Calculated properties

[optB88-vdW] LuNi4Sn in F-43m: energy of formation = -0.4 eV per atom
[SevenNet-0 (machine-learned potential)] CsAu3S2 in P-3m1: energy of formation = -0.5 eV per atom